Q: What does PET-OMAD-S (machine-learned potential) give for W2MoGe6 [C222, #21]?
A: The isotropic shear modulus μ (Hill approximation) is 109.1 GPa, the modulus of elasticity (Hill average) is 272.8 GPa, the Hill-averaged Poisson ratio is 0.250, the isotropic aggregate V_P is 5.414 km/s, the polycrystalline transverse sound velocity is 3.124 km/s and the Debye temperature from elastic constants is 420.1 K.

Q: What does PET-OMat-S (machine-learned potential) give for Co6CuAu [P2/m, #10]?
A: The isotropic shear modulus μ (Hill approximation) is 76.04 GPa, the modulus of elasticity (Hill average) is 199.4 GPa, the Hill-averaged Poisson ratio is 0.311, the isotropic aggregate V_P is 5.109 km/s, the polycrystalline transverse sound velocity is 2.675 km/s and the Debye temperature from elastic constants is 389.2 K.

Task: estimate the PET-OMat-S (machine-learned potential) result for ordered InMo0.5W0.5N3 [R3, #146].
Answer: isotropic shear modulus μ (Hill approximation) 54.36 GPa, modulus of elasticity (Hill average) 146.0 GPa, C11 305.7 GPa, C12 145.0 GPa, C13 91.07 GPa and C33 189.2 GPa

Q: What does MACE-MPA-0 (machine-learned potential) give for ordered Na0.5Li0.5In0.5Ga0.5S2 [C2, #5]?
A: The isotropic shear modulus μ (Hill approximation) is 12.83 GPa, the modulus of elasticity (Hill average) is 34.26 GPa, the ω_max(Γ) of the simulation cell is 385.9 cm-1, the total-energy difference E − E(ordered I-4) is 36.30 meV atom⁻¹, the Hill-averaged Poisson ratio is 0.335 and the isotropic aggregate V_P is 4.193 km/s.

Task: estimate the PET-MAD-S 1.6 (machine-learned potential) result for Ti3TaMg2C2 [P3m1].
Answer: isotropic shear modulus μ (Hill approximation) 70.66 GPa, modulus of elasticity (Hill average) 175.1 GPa, C11 236.9 GPa, C12 54.64 GPa, C13 55.53 GPa and C33 202.5 GPa

Task: estimate the r²SCAN result for Cs2TeO3 [P321].
Answer: isotropic shear modulus μ (Hill approximation) 7.90 GPa, modulus of elasticity (Hill average) 21.08 GPa, C11 36.54 GPa, C12 19.25 GPa and C13 11.95 GPa

Task: estimate the PBEsol result for BaRhO6Br [P312, #149].
Answer: isotropic shear modulus μ (Hill approximation) 40.91 GPa, modulus of elasticity (Hill average) 107.3 GPa, C11 186.3 GPa, C12 89.13 GPa, C13 51.56 GPa and C33 125.4 GPa

Q: What does BEEF-vdW give for SeO2 (selenium(IV) oxide) [P42/mnm, #136]?
A: The isotropic shear modulus μ (Hill approximation) is 61.19 GPa, the modulus of elasticity (Hill average) is 161.0 GPa, the energy per atom referenced to the P1 structure is 399.8 meV atom⁻¹ and the Hill-averaged Poisson ratio is 0.315.

Q: What does MACE-MPA-0 (machine-learned potential) give for ordered Sn0.25Ge0.5Si0.25O2 [Cmmm, #65]?
A: The isotropic shear modulus μ (Hill approximation) is 129.3 GPa, the modulus of elasticity (Hill average) is 322.2 GPa, the Hill-averaged Poisson ratio is 0.246, the isotropic aggregate V_P is 8.106 km/s, the polycrystalline transverse sound velocity is 4.703 km/s and the Debye temperature from elastic constants is 722.5 K.

Q: What does PET-OMat-S (machine-learned potential) give for Ca2Rh3P [R-3m, #166]?
A: The isotropic shear modulus μ (Hill approximation) is 43.82 GPa, the modulus of elasticity (Hill average) is 117.0 GPa, the C11 is 194.5 GPa, the C12 is 77.26 GPa, the C13 is 80.64 GPa and the C33 is 202.5 GPa.

Task: estimate the r²SCAN result for ordered Mg0.25Hg0.5Zn0.25Te [P-4m2, #115] (in the unit cell of CdHg2ZnTe4).
Answer: isotropic shear modulus μ (Hill approximation) 15.66 GPa, modulus of elasticity (Hill average) 41.49 GPa, C11 65.13 GPa, C12 20.33 GPa and C13 32.77 GPa

Task: estimate the PET-OMat-S (machine-learned potential) result for HfRh [P4/mmm, #123].
Answer: isotropic shear modulus μ (Hill approximation) 44.46 GPa, modulus of elasticity (Hill average) 123.2 GPa, C11 215.2 GPa, C12 173.0 GPa, C13 145.0 GPa and C33 265.4 GPa

Task: estimate the Stillinger-Weber (force field) result for ordered Hg0.6Zn0.4S [Cm, #8].
Answer: isotropic shear modulus μ (Hill approximation) 23.55 GPa, modulus of elasticity (Hill average) 63.94 GPa, Hill-averaged Poisson ratio 0.357, isotropic aggregate V_P 4.046 km/s, polycrystalline transverse sound velocity 1.906 km/s and Debye temperature from elastic constants 225.0 K

Q: What does PET-OMat-S (machine-learned potential) give for Pd6HfGe4 [P-6m2, #187]?
A: The isotropic shear modulus μ (Hill approximation) is 31.68 GPa, the modulus of elasticity (Hill average) is 88.69 GPa, the C11 is 190.9 GPa, the C12 is 115.0 GPa, the C13 is 140.2 GPa and the C33 is 155.4 GPa.

Task: estimate the SevenNet-0 (machine-learned potential) result for CrTiNbN3 [I4mm] (remark: not the ground state).
Answer: isotropic shear modulus μ (Hill approximation) 86.17 GPa, modulus of elasticity (Hill average) 234.7 GPa, C11 400.7 GPa, C12 290.3 GPa, C13 174.1 GPa and C33 470.4 GPa

Q: What does r²SCAN give for ordered Cs2CuP0.5Sb0.5 [Amm2, #38]?
A: The isotropic shear modulus μ (Hill approximation) is 6.17 GPa, the modulus of elasticity (Hill average) is 16.59 GPa, the Hill-averaged Poisson ratio is 0.344, the isotropic aggregate V_P is 2.374 km/s and the polycrystalline transverse sound velocity is 1.159 km/s.

Task: estimate the MACE-MPA-0 (machine-learned potential) result for RuNi2Cu5 [C2/m, #12].
Answer: isotropic shear modulus μ (Hill approximation) 60.18 GPa, modulus of elasticity (Hill average) 160.3 GPa, Hill-averaged Poisson ratio 0.332, isotropic aggregate V_P 5.081 km/s, polycrystalline transverse sound velocity 2.548 km/s and Debye temperature from elastic constants 371.6 K

Task: estimate the PET-MAD-S 1.6 (machine-learned potential) result for ordered Cs0.25Rb0.25K0.5Cl [P2/m, #10].
Answer: isotropic shear modulus μ (Hill approximation) 9.52 GPa, modulus of elasticity (Hill average) 23.95 GPa, Hill-averaged Poisson ratio 0.258, isotropic aggregate V_P 3.357 km/s, polycrystalline transverse sound velocity 1.917 km/s and Debye temperature from elastic constants 193.7 K

Q: What does PET-OMAD-S (machine-learned potential) give for ZrScZn4 [P63mc, #186] (in the unit cell of ScAgZn4)?
A: The isotropic shear modulus μ (Hill approximation) is 54.12 GPa, the modulus of elasticity (Hill average) is 140.0 GPa, the C11 is 201.1 GPa, the C12 is 80.77 GPa, the C13 is 77.16 GPa and the C33 is 154.7 GPa.

Task: estimate the rVV10 result for C6H12N2S4 [P-1, #2].
Answer: isotropic shear modulus μ (Hill approximation) 8.07 GPa, modulus of elasticity (Hill average) 21.26 GPa, median energy of optical transitions 2.447 eV and Hill-averaged Poisson ratio 0.318

Task: estimate the SevenNet-l3i5 (machine-learned potential) result for Mn2IrCo2PtAl2 [Imma, #74].
Answer: isotropic shear modulus μ (Hill approximation) 46.52 GPa, modulus of elasticity (Hill average) 129.2 GPa, Hill-averaged Poisson ratio 0.389, isotropic aggregate V_P 4.951 km/s, polycrystalline transverse sound velocity 2.113 km/s and Debye temperature from elastic constants 299.9 K

Task: estimate the MACE-MPA-0 (machine-learned potential) result for CaRuO4 [I41/amd, #141].
Answer: isotropic shear modulus μ (Hill approximation) 18.76 GPa, modulus of elasticity (Hill average) 51.67 GPa, Hill-averaged Poisson ratio 0.377, isotropic aggregate V_P 5.054 km/s, polycrystalline transverse sound velocity 2.247 km/s and Debye temperature from elastic constants 304.2 K

Task: estimate the MACE-MPA-0 (machine-learned potential) result for Sc6ZrTiO2 [Cm] (on the lattice of Sc6HfZrO2).
Answer: isotropic shear modulus μ (Hill approximation) 46.23 GPa, modulus of elasticity (Hill average) 117.1 GPa, Hill-averaged Poisson ratio 0.266, isotropic aggregate V_P 6.149 km/s, polycrystalline transverse sound velocity 3.471 km/s and Debye temperature from elastic constants 430.2 K

Q: What does MACE-MPA-0 (machine-learned potential) give for La2HfRh4Ge3 [P-4m2]?
A: The isotropic shear modulus μ (Hill approximation) is 35.09 GPa, the modulus of elasticity (Hill average) is 95.55 GPa, the C11 is 154.2 GPa, the C12 is 78.12 GPa, the C13 is 103.7 GPa and the C33 is 162.0 GPa.